Computed values

* Hf3CN2 [P4/mmm], Pb substituting for Hf (next to 2 C and 4 N), 1 in 24: r2SCAN average DOS within approximately ±0.4 eV of the Fermi level 0.238 states/eV per atom
* BaMg₂PtSi [I4mm]: mBEEF average DOS within approximately ±0.4 eV of the Fermi level 0.383 states/eV per atom
* Ti₅Cu₃Al₂ [P3m1], neutral Al antisite on the Ti site (site 4 of 5), cell size N_atoms = 40: HISS average DOS within approximately ±0.4 eV of the Fermi level 0.464 states/eV per atom
* PdZn2F6 [P-31m], neutral Pd interstitial, 27-atom cell: HSE06 (remark: doubtful: a missing or small moment may come from starting with too little spin, or none) average DOS within approximately ±0.4 eV of the Fermi level 0.003 states/eV per atom
* NiSi2 [Fm-3m]: TASK average DOS within approximately ±0.4 eV of the Fermi level 0.245 states/eV per atom
* V₉Te₇Se [P1]: r2SCAN (remark: doubtful: the cells may differ in a second way, such as a distortion that only some of them made, so their differences needn't come from the stated change) average DOS within approximately ±0.4 eV of the Fermi level 0.621 states/eV per atom
* Sc₂Zn₂Sn [P4/mbm], neutral Sn vacancy defect, cell size N_atoms = 30: HSE12s average DOS within approximately ±0.4 eV of the Fermi level 0.427 states/eV per atom
* CuNiZn2Si [P2/m]: PBEsol (remark: doubtful) average DOS within approximately ±0.4 eV of the Fermi level 0.258 states/eV per atom
* Ba₂Ag₂Al₂GaSn₃ [C2]: r2SCAN average DOS within approximately ±0.4 eV of the Fermi level 0.343 states/eV per atom, enthalpy of mixing ΔH_mix from the Imm2 end members BaAgAlGa₂ and BaAgAlSn₂ -8.517 meV atom⁻¹
* Ca₂Zn₂Bi₃ [P1̄], Pb substituting for Bi (next to 1 Bi, 6 Ca and 1 Zn), sublattice concentration 1/12: PBEsol average DOS within approximately ±0.4 eV of the Fermi level 0.196 states/eV per atom
* Sr₂AuCu [P2₁/m]: PBEsol average DOS within approximately ±0.4 eV of the Fermi level 0.518 states/eV per atom
* Y6Ru5Ag [Immm]: HSE06 average DOS within approximately ±0.4 eV of the Fermi level 0.428 states/eV per atom
* Ca₂CuO₃ [Immm], Bi substituting for Cu, x_Bi = 11.1%: LDA average DOS within approximately ±0.4 eV of the Fermi level 0.155 states/eV per atom
* CaPt₂AuO₆ [C2/m]: PBEsol average DOS within approximately ±0.4 eV of the Fermi level 0.281 states/eV per atom
* Pd₃Al [P4/mbm]: HISS average DOS within approximately ±0.4 eV of the Fermi level 0.264 states/eV per atom
* ErAu₂In [Fm3̄m]: r2SCAN average DOS within approximately ±0.4 eV of the Fermi level 1.250 states/eV per atom, spin polarization near the Fermi level -71.08 %, highest spin moment of any atom 2.865 μB
* Ta2IrAl3 [P63/mmc], neutral Ir-on-Ta antisite, 36-atom cell: PBEsol average DOS within approximately ±0.4 eV of the Fermi level 0.492 states/eV per atom
* Ti₃Co₂RuSi₃ [Amm2]: LDA (remark: doubtful: the average over energy may be far from the value at the Fermi level itself, and can even change the other way) average DOS within approximately ±0.4 eV of the Fermi level 0.664 states/eV per atom
* Ag₉PdCu₆ [Pm], closely spaced dopants: SG4 average DOS within approximately ±0.4 eV of the Fermi level 0.293 states/eV per atom
* TaMoSSe₃ [P3m1]: rVV10 average DOS within approximately ±0.4 eV of the Fermi level 0.375 states/eV per atom
* AlB2-type VB₂, Hf substituting for vanadium, sublattice concentration 1/8: HSE06 average DOS within approximately ±0.4 eV of the Fermi level 0.290 states/eV per atom
* Mg₃Pt₁₂Bi [P4/mmm]: PBEsol average DOS within approximately ±0.4 eV of the Fermi level 0.659 states/eV per atom
* antiperovskite Co₃ZnC, Cd substituting for Zn, x_Cd = 25%: SOGGA average DOS within approximately ±0.4 eV of the Fermi level 1.024 states/eV per atom, spin polarization near the Fermi level -27.95 %, total magnetization of the cell 4.126 μB, highest spin moment of any atom 0.373 μB
* BaCaMg [I4mm], Cu substituting for Mg, sublattice concentration 1/9: BEEF-vdW average DOS within approximately ±0.4 eV of the Fermi level 1.101 states/eV per atom